First-principles data

At the MACE-MPA-0 (machine-learned potential) level, a neutral Al vacancy (V_Al) (next to 6 Al, 2 Au and 6 Pd) in Pd₅AuAl₆ [P2/m] (24 atoms per supercell, pure elements as reference) shows a ΔE_f of 1.06 eV.

According to sX-LDA, In₅Sb₃S₃ [Pmm2] has a lowest photon energy hν with α ≥ 10 μm⁻¹ of 1.848 eV, a reflectivity at 589 nm of 32.23 %, a refractive index n (λ = 589 nm) of 3.459, an imaginary refractive index (589 nm) of 0.729, a refractive index n (λ = 193 nm) of 1.064 and an imaginary refractive index (193 nm) of 1.910.